First-principles data

Formula & Space group & Case & Theory & Remark & Result \\
\hline
non-crystalline HfO2 carrying 6.7 fluorine atoms per nm² of surface & - & Cl atom (in ClF; bonded to F) of reacted ClF3 (split into ClF2 (on Hf) and F (on Hf)), coverage 0.84 per nm² & r2SCAN on r2SCAN+rVV10 geometries & one small patch, and a learned potential made the glass; the surface is metastable, as it has a lower form; other products may be lower; less sure, as electrons probably drifted into a level that the hole pulls down & Cl Bader charge (core-hole state, incl. hole charge) 0.72 e; Bader electrons gained by the adsorbate upon core-hole creation (overestimates the charge transfer) 0.35 \\
Pca2_1 ZrO2 (111) slab in vacuum (6 cation layers) & - & polar axis c, with 1 × (OH⁻ added on the positive face and H⁺ added on the negative face), doped with 1 Si for Zr per 46 Å² cell, dopants in the outermost cation layer at the polarization's negative face & r2SCAN on r2SCAN+rVV10 geometries & not checked against measurements; includes a lasting rearrangement of the host; sensitive to the arrangement of H & change in the vacuum level difference across the slab relative to the undoped slab (positively polarised face minus negatively polarised face) -0.80 eV \\
amorphous SiO2 with 4.1 OH per nm² & - & band of the Si-O stretch of OH bonded to Si (mixed with the motion of the slab's own bonds; 4 modes per cell) at the reacting site before the step O-H* + SiMe3(NC4H8) → O-SiMe2(NC4H8)* + CH4, 1.5 nm² cell & rev-vdW-DF2 & such values missed their lab check in r2SCAN+rVV10; one small patch, and a learned potential made the glass & intensity-weighted band center in the harmonic approximation 945 cm-1 \\
alpha-CaF2 & - & Ir at the Ca position & DD-RSH-CAM & this charge state isn't settled & shortest Ir–F bond length, q = -4 2.62 Å; Ir off-site displacement, q = -4 1.17 Å; shortest Ir–Ca bond length, q = -5 2.62 Å; Ir off-site displacement, q = -5 1.27 Å \\
unsupported 6-cation-layer ZrO2 (111) slab cleaved from the monoclinic P21/c phase & - & bare, doped with 1 La for Zr and 1 interstitial H per 49 Å² cell, dopants in the middle layers & r2SCAN+rVV10 & not checked against measurements & mean doping-induced bond-vector change in cation layer 1 from the surface, averaged over both faces 0.03 Å; mean doping-induced bond-vector change in cation layer 2 from the surface, averaged over both faces 0.07 Å; mean doping-induced bond-vector change in cation layer 3 from the surface, averaged over both faces 0.18 Å \\
rock-salt MgO & - & Sn at the Mg position, net spin 1 μB at charge +1 and 0 μB at charge 0 & hybrid DFT (HSE06) & one charge is never the lowest (negative U); such energies were too low in their lab check & Eem for electron capture at q = +1 (vertical, if radiative) 0.85 eV; vertical optical ionization energy, electron to the conduction band, initial charge state 0 3.57 eV; vertical luminescence energy for valence-band hole capture, initial defect charge 0 2.97 eV; vertical photoionization energy for hole emission from charge state +1 5.68 eV \\
zinc-blende SiGe & F-43m & Re on Si's site, an ordered alloy, charge 0, spin 1/2, about D2d symmetry, nucleus: Ge with 3 Si at 2.41 Å and 1 Re at 2.42 Å, 2.42 Å from the atom with the most spin, mean of 4 alike & hybrid DFT (HSE06) & - & atomic spin population (Voronoi partitioning) -0.011 electrons; Ns↑ − Ns↓ in the atom's PAW sphere -0.005 electrons; net p-electron spin within the atom's projector augmented-wave sphere -0.022 electrons; d contribution to the site's PAW-sphere spin magnetisation 0.007 electrons \\
amorphous In-Zn-O with In:Zn = 1:1 & - & O atom (of those within 4 Å) whose 1s level changes most at an O vacancy holding one H (charge +1) & r2SCAN ΔSCF & not checked against measurements; a learned potential made the glass; some sites aren't minima in HSE06; some sites include a lasting rearrangement of the glass & 1σ width of the O 1s core-level shift (CLS) distribution for 21 sites 0.22 eV \\
intact Al–O bond near the interface of non-crystalline Al2O3 on a monolayer of MoS2 & - & 2.1 Å into the amorphous Al2O3 from interface 1, total charge 0, reaction: Al-O + H2 → Al-H + H-O & HSE06+D3(BJ) & one path at one site in one model; may include a change elsewhere in the stack; the end differs between HSE06 and r2SCAN; not checked against measurements & formation energy of the final state from the neutral site and gas-phase H2 0.94 eV \\
a-In–Ga–Zn–O with cation ratio In:Ga:Zn = 2:1:2 & - & In atom (bonded to 5 O; 3.57 Å from the defect) at interstitial H (charge -1; as a hydroxyl; nearest metals In at 2.7 Å, Zn at 2.7 Å, Zn at 2.7 Å, Ga at 2.9 Å and Zn at 3.0 Å) & HSE06 on r2SCAN geometries & such values missed their lab check, which had only other elements; a learned potential made the glass; metals trap two of the electrons, and in HSE06 such forms are almost never as stable as charge +1; includes a lasting rearrangement of the glass & indium-115 quadrupolar coupling C_Q 107 MHz \\
amorphous In-Zn-O with In:Zn = 2:1 & - & O atom (bonded to 3 In at 2.03 to 2.20 Å), defect-free, quenched sample 5 & DFT (r2SCAN) & such values missed their lab check; a learned potential made the glass & electric quadrupole coupling constant C_Q of the O-17 nucleus 3.65 MHz; quadrupolar asymmetry parameter ηQ 0.86 \\
bimolecular gas-phase exchange In(CH3)3 + SnCl4 → In(CH3)2Cl + Sn(CH3)Cl3 & - & - & ωB97X-D3(BJ) & - & R_In–C (reacting bond in reactant 1) 2.15 Å; MBO(In–C) for the reacting bond in the first reactant 1.03; q(In) (Hirshfeld, reactant 1) 0.60 e; length of the reacting Sn–Cl bond in the second reactant 2.28 Å; BO_Mayer(Sn–Cl) of the reacting bond in reactant 2 1.04; Hirshfeld partial charge on the Sn atom of the second reactant 0.56 e \\
a-Si3N4 with NH2 and NH surface densities of 4.3 and 4.3 nm⁻² & - & band of the antisymmetric Si-N stretch of N bonded to three Si (mixed with the skeletal bend at Si bonded to four N and Si; one mode per cell) at the reacting site after the step N-H* + SiMe3(NMe2) → N-SiMe3* + HNMe2, 1.2 nm² cell & DFT (PBEsol) & not checked against measurements; one small patch, and a learned potential made the glass; the product may have lower forms & integrated IR absorption intensity per cell, polarised along the surface normal 210 km/mol \\
unsaturated bond on a Si atom bonded to three O atoms, close to the interface of SiO2 on Si(110) & - & 4.3 Å into the amorphous SiO2 from interface 2, total charge 0, reaction: Si• + H2O → Si-OH + H & r2SCAN+rVV10 & one path at one site in one model; an end point may not be fully relaxed; not checked against measurements & initial-state energy relative to the isolated neutral dangling bond and gas-phase H2O -0.33 eV \\
nitrogen vacancy near the interface of (0001)-oriented Al0.25Ga0.75N with Al2O3 & - & 0.9 Å into the Al0.25Ga0.75N from interface 2, the N face, (000-1), of Al0.25Ga0.75N against Al2O3, total charge +2, reaction: H in the N vacancy → the vacancy + H on a nearby anion & DFT (r2SCAN) & one path at one site in one model; not checked against measurements & barrier for the forward reaction 1.97 eV \\
amorphous Ga-Zn oxide (Ga:Zn = 2:1) & - & Ga atom (bonded to 4 O; 3.61 Å from the defect) at an O vacancy holding one H (charge -1; as H on metal; the missing O was bonded to 2 Ga and 1 Zn; nearest metals Ga at 1.7 Å, Zn at 2.0 Å, Ga at 2.5 Å, Zn at 3.0 Å and Ga at 3.1 Å) & DFT (r2SCAN) & not checked against measurements; a learned potential made the glass; metals trap two of the electrons; without the cell's charged background, about 0.2 eV higher per unit of positive charge; with the core hole its sign may differ & Ga 1s binding energy shift in the initial-state approximation, relative to the Ga mean in the pristine film 0.21 eV; defect-induced initial-state shift in the Ga 1s binding energy of the same atom -0.01 eV \\